Formula  Symmetry  Case  Theory  Remark  Formation energy [eV per atom]
CdHgO2  R-3m  -  DFT-PBEsol  -  -0.74
Ca2LaNbO6  I4/m  -  DFT-r2SCAN  -  -3.16
Hf2Nb2CN2  Imm2, No. 44  -  MACE-MPA-0 (machine-learned potential)  -  -1.09
LaCuAgGe2  I-4m2, No. 119  -  DFT-HSE06  doubtful: it includes the strain energy of another functional's geometry  -0.55
Mg2La2Ag3AuGa2  C2, No. 5  -  TM  doubtful: the cell isn't fully relaxed  -0.33
CuInBr4  I-4, No. 82  -  PET-OMAD-S+D3(BJ) (machine-learned potential)  -  -0.80
Fr2TlInI6  Fm-3m  -  DFT-PBEsol  -  -1.10
Sr3V2O6  I4/mmm  -  DFT-PBEsol  doubtful  -2.68
BaLu2Se3  P-3m1, No. 164  -  DFT-PBEsol  -  -1.78
cadmium germanium nitride  I-42d, No. 122  -  DFT-HSE06  -  0.01
K2Li2HfTe4  C222, No. 21  -  r2SCAN+D3(BJ)-ATM  -  -1.17
lanthanum tungsten nitride  P21/m, No. 11  -  MS0  -  -1.02
Mg2CdZnO4  P-4m2, No. 115  -  DFT-HSE06  doubtful: it includes the strain energy of another functional's geometry  -1.97
ZnSc2HfO6  R-3  -  MACE-MPA-0 (machine-learned potential)  -  -3.15
SrCaTe2  P4/mmm, No. 123  -  DFT (LDA)  -  -1.71
LiSrSb  P-6m2  -  rSCAN  -  -1.02
TiTaW2Mo4  R-3m, No. 166  -  WC  doubtful: it includes the strain energy of another functional's geometry  -0.15
TaSn2  I4/mcm  -  PET-OMat-S (machine-learned potential)  -  0.01
TaTiVSi6  Fmm2  -  PET-OMAD-S (machine-learned potential)  -  -0.48
In5As2Sb3  R3m, No. 160  -  r2SCAN+D3(BJ)+SOC  doubtful: it includes the strain energy of another functional's geometry  -0.25
Na2LiTaSSe3  Cm, No. 8  -  DFT-PBEsol  -  -0.97
Ba4PoTe3  Pm-3m, No. 221  -  DFT-PBEsol  -  -1.73
YPd2Sn  Fm-3m, No. 225  -  DFT-r2SCAN  -  -0.90
aluminium niobate  I-4m2, No. 119  relaxed from the Imm2 structure  RPA@r2SCAN  -  -2.95
Rb3OI  Pm-3m, No. 221  -  DFT-PBEsol  -  -1.28
AgAl2S3I  Cm, No. 8  -  r2SCAN+D4  doubtful: it includes the strain energy of another functional's geometry  -1.03
KNaSnPbBr6  R3, No. 146  -  DFT (LDA)  doubtful: it includes the strain energy of another functional's geometry  -1.39
VIr2Ni2  C2/m  -  PET-OMat-S (machine-learned potential)  -  -0.26
Zr2TiSn  P4/mmm, No. 123  -  SevenNet-l3i5 (machine-learned potential)  -  -0.33
In2Ga2NSb3  P3m1, No. 156  -  DFT-HSE06  -  0.09
La2CuAl3  Cm, No. 8  -  DFT-PBEsol  -  -0.40
CsRb4AgO2Te  P4/mmm, No. 123  -  DFT-PBEsol  -  -0.99